DFT results

| crystal | case | theory | remark | result |
|---|---|---|---|---|
| amorphous In-Ga-Zn oxide (In:Ga:Zn = 1:1:2) | Zn atom (bonded to 4 O at 1.88 to 2.03 Å), defect-free, quenched sample 6 | DFT-r2SCAN | such values missed their lab check; a learned potential made the glass | C_Q(⁶⁷Zn) -26.3 MHz; EFG tensor asymmetry 0.53 |
| amorphous In-Ga-Zn oxide (In:Ga:Zn = 3:1:2) | Zn atom (bonded to 5 O at 1.89 to 2.40 Å), defect-free, quenched sample 2 | r2SCAN with semicore states | such values missed their lab check; a learned potential made the glass | C_Q(⁶⁷Zn) -28.1 MHz |
| low-density amorphous structure of InGaZnO$_4$ at 5.53 grams per cubic centimetre | Zn atom (bonded to 4 O at 1.94 to 2.02 Å) (the lower in coupling of 2 such), no defects, quench #7 | r2SCAN with semicore states | such values missed their lab check; a learned potential made the glass | C_Q(⁶⁷Zn) 14.2 MHz |
| amorphous In-Ga-Zn oxide (In:Ga:Zn = 2:1:1) | Zn atom (bonded to 5 O at 2.00 to 2.21 Å), defect-free, quenched sample 6 | LAK on r2SCAN geometries | such values missed their lab check; a learned potential made the glass; the sign means little, as η is near 1 | C_Q(⁶⁷Zn) -17.4 MHz |
| amorphous ternary oxide containing gallium and zinc in a mole ratio of 1 to 1 | Zn atom (bonded to 4 O; 3.14 Å from the defect) at an O vacancy holding one H (charge -1; as H on metal; the missing O was bonded to 2 Ga and 2 Zn; nearest metals Ga at 1.5 Å, Ga at 1.6 Å, Zn at 1.9 Å, Zn at 2.4 Å and Zn at 2.9 Å) | DFT-r2SCAN | such values missed their lab check; a learned potential made the glass; metals trap two of the electrons, and in HSE06 such forms are almost never as stable as charge +1; the sign means little, as η is near 1 | C_Q(⁶⁷Zn) -23.3 MHz; EFG tensor asymmetry 0.91 |
| amorphous ternary oxide containing gallium and zinc in a mole ratio of 1 to 5 | Zn atom (bonded to 4 O at 1.93 to 2.05 Å), no defects, quench #1 | HSE06 on r2SCAN geometries | such values missed their lab check; a learned potential made the glass | C_Q(⁶⁷Zn) 23.6 MHz |
| amorphous In-Ga-Zn oxide (In:Ga:Zn = 2:2:1) | Zn atom (bonded to 4 O; 3.45 Å from the defect) at interstitial H (charge -1; as a hydroxyl; nearest metals Ga at 2.4 Å, In at 2.6 Å, In at 2.7 Å, In at 3.2 Å and In at 3.2 Å) | HSE06 on r2SCAN geometries | such values missed their lab check; a learned potential made the glass; metals trap two of the electrons, and in HSE06 such forms are almost never as stable as charge +1; includes a lasting rearrangement of the glass | C_Q(⁶⁷Zn) -15.5 MHz |
| a-InGaZnO (In:Ga:Zn = 4:2:3) | Zn atom (bonded to 4 O at 1.90 to 2.02 Å), no defects, quench #5 | HSE06 on r2SCAN geometries | such values missed their lab check; a learned potential made the glass | C_Q(⁶⁷Zn) -15.8 MHz |
| a-InGaZnO (In:Ga:Zn = 5:1:6) | Zn atom (bonded to 4 O; 2.89 Å from the defect) at an O vacancy (charge +2; the missing O was bonded to 1 In and 3 Zn; nearest metals Zn at 1.8 Å, Zn at 2.4 Å, Zn at 2.5 Å, Zn at 2.9 Å and In at 3.2 Å) | DFT-r2SCAN | such values missed their lab check; a learned potential made the glass | C_Q(⁶⁷Zn) -8.6 MHz; EFG tensor asymmetry 0.29 |
| amorphous In-Ga-Zn oxide (In:Ga:Zn = 2:1:2) | Zn atom (bonded to 5 O; to 4 O without the defect; 3.61 Å from the defect) at an O vacancy holding one H (charge -1; as H on metal; the missing O was bonded to 3 In and 1 Ga; nearest metals Ga at 1.6 Å, In at 2.2 Å, In at 2.4 Å, In at 2.5 Å and Ga at 3.4 Å) | HSE06 on r2SCAN geometries | such values missed their lab check; a learned potential made the glass; the structure isn't a minimum in HSE06; it may ionize in a larger cell; metals trap two of the electrons, and in HSE06 such forms are almost never as stable as charge +1 | C_Q(⁶⁷Zn) 20.6 MHz |
| amorphous ternary oxide containing indium and zinc in a mole ratio of 1 to 1 | Zn atom (neighbours O at 1.95, 1.99 and 2.05 Å; H at 1.64 Å; nearest metal In at 2.87 Å; 1.64 Å from the defect) at interstitial H (charge -1; as H on metal; nearest metals Zn at 1.6 Å, In at 2.1 Å, In at 2.3 Å, Zn at 2.6 Å and Zn at 3.1 Å) | LAK on r2SCAN geometries | such values missed their lab check; a learned potential made the glass; usually not the lowest form at this charge; includes a lasting rearrangement of the glass | C_Q(⁶⁷Zn) 18.1 MHz; EFG tensor asymmetry 0.76 |
| a-InGaZnO (In:Ga:Zn = 1:1:4) | Zn atom (bonded to 4 O; 3.70 Å from the defect) at an O vacancy (charge +2; the missing O was bonded to 1 In, 1 Ga and 1 Zn; nearest metals Ga at 1.9 Å, In at 2.1 Å, Zn at 2.3 Å, Zn at 3.2 Å and Zn at 3.3 Å) | DFT-r2SCAN | such values missed their lab check; a learned potential made the glass; includes a lasting rearrangement of the glass | C_Q(⁶⁷Zn) 23.5 MHz; EFG tensor asymmetry 0.47 |
| amorphous ternary oxide containing gallium and zinc in a mole ratio of 5 to 1 | Zn atom (bonded to 4 O; to 5 O without the defect; 2.43 Å from the defect) at interstitial H (charge +1; as a hydroxyl; nearest metals Ga at 2.3 Å, Ga at 2.4 Å, Zn at 2.4 Å, Ga at 2.7 Å and Ga at 2.8 Å) | LAK on r2SCAN geometries | such values missed their lab check; a learned potential made the glass | C_Q(⁶⁷Zn) -21.0 MHz |
| amorphous ternary oxide containing indium and zinc in a mole ratio of 1 to 5 | Zn atom (bonded to 4 O; 3.11 Å from the defect) at interstitial H (charge +1; as a hydroxyl; nearest metals Zn at 2.4 Å, In at 2.8 Å, Zn at 2.8 Å, Zn at 2.8 Å and In at 2.9 Å) | DFT-r2SCAN | such values missed their lab check; a learned potential made the glass; includes a lasting rearrangement of the glass | C_Q(⁶⁷Zn) 23.2 MHz; EFG tensor asymmetry 0.38 |
| amorphous ternary oxide containing gallium and zinc in a mole ratio of 1 to 2 | Zn atom (bonded to 4 O at 1.88 to 2.04 Å), no defects, quench #2 | HSE06 on r2SCAN geometries | such values missed their lab check; a learned potential made the glass | C_Q(⁶⁷Zn) 31.0 MHz |
| a-InGaZnO (In:Ga:Zn = 3:2:1) | Zn atom (bonded to 4 O and 1 H; to 4 O without the defect; 2.19 Å from the defect) at an O vacancy holding two H (charge +2; as one H on metal and a hydroxyl; the missing O was bonded to 2 In, 1 Ga and 1 Zn; nearest metals Ga at 1.9 Å, Zn at 2.4 Å, In at 2.7 Å, In at 3.0 Å and In at 3.7 Å) | DFT-r2SCAN | such values missed their lab check; a learned potential made the glass | C_Q(⁶⁷Zn) 32.3 MHz; EFG tensor asymmetry 0.41 |
| a-InGaZnO (In:Ga:Zn = 3:1:1) | Zn atom (bonded to 4 O; 3.71 Å from the defect) at an O vacancy holding one H (charge -1; as H on metal; the missing O was bonded to 3 In and 1 Ga; nearest metals Ga at 1.7 Å, In at 2.4 Å, In at 2.6 Å, In at 2.9 Å and In at 3.4 Å) | DFT-r2SCAN | such values missed their lab check; a learned potential made the glass; it may ionize in a larger cell; metals trap two of the electrons, and in HSE06 such forms are almost never as stable as charge +1; includes a lasting rearrangement of the glass | C_Q(⁶⁷Zn) -26.7 MHz; EFG tensor asymmetry 0.60 |
| amorphous ternary oxide containing indium and zinc in a mole ratio of 1 to 3 | Zn atom (bonded to 5 O at 2.01 to 2.15 Å) (the lower in coupling of 2 such), no defects, quench #2 | DFT-r2SCAN | such values missed their lab check; a learned potential made the glass | C_Q(⁶⁷Zn) 20.7 MHz; EFG tensor asymmetry 0.65 |
| a-InGaZnO (In:Ga:Zn = 5:1:3) | Zn atom (bonded to 4 O; 2.56 Å from the defect) at an O vacancy holding two H (charge +2; as one H on metal and a hydroxyl; the missing O was bonded to 2 In and 1 Zn; nearest metals In at 2.0 Å, In at 2.1 Å, Zn at 2.3 Å, In at 3.2 Å and Zn at 3.3 Å) | DFT-r2SCAN | such values missed their lab check; a learned potential made the glass; the sign means little, as η is near 1 | C_Q(⁶⁷Zn) -21.7 MHz; EFG tensor asymmetry 0.95 |
| a-InGaZnO (In:Ga:Zn = 1:3:6) | Zn atom (with a share of the trapped electrons; neighbours O at 2.03, 2.03 and 2.05 Å; nearest metal Zn at 2.49 Å; 2.82 Å from the defect) at an O vacancy holding one H (charge -1; as H on metal; the missing O was bonded to 1 In and 2 Zn; nearest metals Zn at 1.8 Å, In at 2.1 Å, Zn at 2.8 Å, Zn at 2.8 Å and Zn at 3.0 Å) | DFT-r2SCAN | such values missed their lab check; a learned potential made the glass; it may ionize in a larger cell; metals trap two of the electrons, and in HSE06 such forms are almost never as stable as charge +1; the sign means little, as η is near 1 | C_Q(⁶⁷Zn) -11.2 MHz; EFG tensor asymmetry 0.91 |
| a-InGaZnO (In:Ga:Zn = 1:3:2) | Zn atom (bonded to 3 O and 1 H; to 4 O without the defect; 1.71 Å from the defect) at an O vacancy holding two H (charge 0; as two H on metals; the missing O was bonded to 2 Ga and 1 Zn; nearest metals Ga at 1.7 Å, Zn at 2.0 Å, Ga at 2.0 Å, Ga at 3.1 Å and In at 3.4 Å) | HSE06 on r2SCAN geometries | such values missed their lab check; a learned potential made the glass | C_Q(⁶⁷Zn) 20.8 MHz |